At the r²SCAN+rVV10//rev-vdW-DF2 level, the reaction AlH(CH3)2Br* → AlH(CH3)2* + Br* on Al-terminated Al3Ti(110) (remark: the same calculation in rev-vdW-DF2 missed its lab check) shows an activation barrier from the adsorbed reactant of 0.20 eV. At the rev-vdW-DF2 level, *CHNH2 → *CHNH + *H on RuAl(100) (Al-terminated) (remark: this method missed its lab check) shows an activation barrier from the adsorbed reactant of 0.83 eV. At the optB88-vdW//rev-vdW-DF2 level, the decomposition of adsorbed Al(CH3CH(CH2)CH3)Cl to surface-bound Al(CH3CH(CH2)CH3) and an adsorbed chlorine atom on the Al/Rh-terminated (110) surface of RhAl (remark: the same calculation in rev-vdW-DF2 missed its lab check) shows an activation barrier from the adsorbed reactant of 0.14 eV. According to r²SCAN+rVV10//rev-vdW-DF2, the decomposition of chemisorbed or physisorbed CH3CHCH to surface-bound CH2CHCH and H on Hf/N-terminated HfN(100) (remark: the same calculation in rev-vdW-DF2 missed its lab check; the program warned about an electronic state) has an activation barrier from the adsorbed reactant of 1.07 eV. According to RPBE//rev-vdW-DF2, the reaction CH3CO* → CH2CO* + H* on Ni(111) has an activation barrier from the adsorbed reactant of 0.96 eV. According to rev-vdW-DF2, the surface reaction Ir(CO)2_ads → Ir(CO)_ads + CO_ads at the Al/Ir-terminated (110) surface of IrAl (remark: this method missed its lab check; an earlier saddle may be higher) has an activation barrier from the adsorbed reactant of 0.57 eV. At the optB88-vdW//rev-vdW-DF2 level, CH2NH* -> CHNH* + H* on γ-TiAl(110) with Al termination (remark: the same calculation in rev-vdW-DF2 missed its lab check) shows an activation barrier from the adsorbed reactant of 0.29 eV and an energy of the transition state relative to the gas-phase reactant of -1.31 eV. At the r²SCAN+rVV10//rev-vdW-DF2 level, the decomposition of chemisorbed or physisorbed Ti(NH)Cl2 to surface-bound TiNCl2 and H on N/Ti-terminated TiN(100) (remark: the same calculation in rev-vdW-DF2 missed its lab check) shows an activation barrier from the adsorbed reactant of 1.22 eV. At the rev-vdW-DF2 level, CH3NCCH2_ad → CH3NCCH_ad + H_ad on the (010) facet of ScSi terminated by both Sc and Si (axis lengths c < a < b) (remark: this method missed its lab check) shows an activation barrier from the adsorbed reactant of 0.87 eV and an energy of the transition state relative to the gas-phase reactant of -1.89 eV. According to r²SCAN+rVV10//rev-vdW-DF2, the reaction CH3N(CH)CHCN(CH2)CH3* → CH3N(C)CHCN(CH2)CH3* + H* on Co(0001) (remark: the same calculation in rev-vdW-DF2 missed its lab check; its magnetic state may differ from rev-vdW-DF2's) has an activation barrier from the adsorbed reactant of 0.75 eV. At the r²SCAN+rVV10//rev-vdW-DF2 level, the reaction HI* → H* + I* on N-terminated ε-TaN(10-11) (remark: the same calculation in rev-vdW-DF2 missed its lab check) shows an activation barrier from the adsorbed reactant of 0.19 eV and an energy of the transition state relative to the gas-phase reactant of -1.04 eV. According to optB88-vdW//rev-vdW-DF2, the elementary step SiClCH3* + * → CH3* + SiCl* on tetragonal MoSi2(112) with Si termination (remark: the same calculation in rev-vdW-DF2 missed its lab check) has an activation barrier from the adsorbed reactant of 1.37 eV. At the r²SCAN+rVV10//rev-vdW-DF2 level, the reaction Ru(dmpd)* → Ru(CH3C(CH)CHC(CH2)CH3)* + H* on Ru(0001) (dmpd: 2,4-dimethylpentadienyl) (remark: the same calculation in rev-vdW-DF2 missed its lab check) shows an activation barrier from the adsorbed reactant of 0.42 eV. According to optB88-vdW//rev-vdW-DF2, the reaction SiH3SiHSiH3* → SiH3SiH* + SiH3* on Ru/Si-terminated CsCl-type RuSi(110) (remark: the same calculation in rev-vdW-DF2 missed its lab check; a bond is so stretched that an adsorbate may be little more than its pieces; the surface itself rearranges; only an estimate, as no saddle converged) has an activation barrier from the adsorbed reactant of 0.41 eV. At the optB88-vdW//rev-vdW-DF2 level, CCCCC* → CCC* + C2* on Si-terminated PtSi(011) (b < a < c) (remark: the same calculation in rev-vdW-DF2 missed its lab check; a much lower path may exist) shows an activation barrier from the adsorbed reactant of 2.57 eV. According to rev-vdW-DF2, C2* decomposition to 2 C* over CoAl(110) with mixed Al–Co termination (remark: this method missed its lab check; the program warned about an electronic state; the saddle has no imaginary mode on a rigid slab; the surface itself rearranges) has an activation barrier from the adsorbed reactant of 1.18 eV. At the RPBE//rev-vdW-DF2 level, the reaction Mo(CH3)Cl* → Mo(CH3)* + Cl* on Mo(321) shows an activation barrier from the adsorbed reactant of 0.03 eV. According to rev-vdW-DF2, the reaction SiCl* → Cl* + Si* on Si-terminated TaSi2(10-12) (remark: this method missed its lab check; DFT didn't follow the whole path) has an activation barrier from the adsorbed reactant of 0.69 eV. According to rev-vdW-DF2, *AlCl2 → *AlCl + *Cl on Al3Ta(110) (Al-terminated) (remark: this method missed its lab check; the top lies below the separated reactants or products) has an activation barrier from the adsorbed reactant of 0.49 eV. According to RPBE//rev-vdW-DF2, Al(CH3)Br* dissociation to Al(CH3)* + Br* at the (110) surface of tungsten (remark: a bond is so stretched that an adsorbate may be little more than its pieces) has an activation barrier from the adsorbed reactant of 0.02 eV. According to optB88-vdW//rev-vdW-DF2, dissociation of adsorbed SiH3OC(CH3)(CHC(CH3)(O)) into acac* and SiH3* on Cu(111) (acac: acetylacetonate) (remark: the same calculation in rev-vdW-DF2 missed its lab check; a lower, chelated state may have been missed; it probably has a faster way to split) has an activation barrier from the adsorbed reactant of 0.54 eV. According to rev-vdW-DF2, the decomposition of adsorbed SiH3I to adsorbed SiH3 and adsorbed I on silicon-terminated TiSi(210) (indexed with b < c < a) (remark: this method missed its lab check; it probably has a faster way to split) has an activation barrier from the adsorbed reactant of 0.02 eV and an energy of the transition state relative to the gas-phase reactant of -1.78 eV. According to r²SCAN+rVV10//rev-vdW-DF2, the reaction cyclo[CH(SiI)CHCHCHCH]* → cyclo[CH(Si)CHCHCHCH]* + I* on Si-terminated NbSi2(10-12) (remark: the same calculation in rev-vdW-DF2 missed its lab check) has an activation barrier from the adsorbed reactant of 0.53 eV. According to optB88-vdW//rev-vdW-DF2, the decomposition of chemisorbed or physisorbed SiClI to surface-bound SiI and Cl on Co/Si-terminated CoSi(100) (remark: the same calculation in rev-vdW-DF2 missed its lab check) has an activation barrier from the adsorbed reactant of 0.24 eV. At the r²SCAN+rVV10//rev-vdW-DF2 level, CCHCHCHCCHO(ads) → CCHCHCHC(ads) + HCO(ads) on Ir(211) (remark: the same calculation in rev-vdW-DF2 missed its lab check) shows an activation barrier from the adsorbed reactant of 0.77 eV. At the RPBE//rev-vdW-DF2 level, the decomposition of chemisorbed or physisorbed AlHBr to surface-bound AlBr and H on Al/Sc-terminated Al3Sc(111) shows an activation barrier from the adsorbed reactant of 0.33 eV. At the r²SCAN+rVV10//rev-vdW-DF2 level, the reaction Ti(CH3NCH2)(N(CH3)2)Cl2* → Ti(N(CH3)2)Cl2* + CH3NCH2* on Si/Ti-terminated C54-TiSi2(131) (axes a < b < c) (remark: the same calculation in rev-vdW-DF2 missed its lab check) shows an activation barrier from the adsorbed reactant of 0.26 eV. According to rev-vdW-DF2, HCOOH* dissociation to HCOO* + H* at the (111) surface of rhodium (remark: this method missed its lab check) has an activation barrier from the adsorbed reactant of 0.40 eV and an energy of the transition state relative to the gas-phase reactant of -0.34 eV. At the optB88-vdW//rev-vdW-DF2 level, *SiF2CH3 → *SiFCH3 + *F on NiSi2(111) (Si-terminated) (remark: the same calculation in rev-vdW-DF2 missed its lab check) shows an activation barrier from the adsorbed reactant of 0.99 eV. According to rev-vdW-DF2, the reaction CH3C(CH2)NCH* → CH2C(CH2)NCH* + H* on Si-terminated CoSi2(111) (remark: this method missed its lab check) has an activation barrier from the adsorbed reactant of 1.01 eV. According to optB88-vdW//rev-vdW-DF2, the reaction Al(CH3CH(CH2)CH3)3* → Al(CH3CH(CH2)CH3)2* + CH3CH(CH2)CH3* on Al-terminated θ-CuAl2(001) precovered with 1.6 acac per nm² (1.83 nm² cell, acac: acetylacetonate) (remark: the same calculation in rev-vdW-DF2 missed its lab check on clean surfaces' barriers; only an estimate, as no saddle converged) has an activation barrier from the adsorbed reactant of 0.34 eV and an energy of the transition state relative to the gas-phase reactant of -0.86 eV. According to r²SCAN+rVV10//rev-vdW-DF2, cyclo[CH(SiCl3)CHCHCHCH]_ads → cyclo[CH(SiCl2)CHCHCHCH]_ads + Cl_ads at the Ni/Si-terminated NiSi(111) surface (remark: the same calculation in rev-vdW-DF2 missed its lab check) has an activation barrier from the adsorbed reactant of 1.29 eV and an energy of the transition state relative to the gas-phase reactant of -0.98 eV.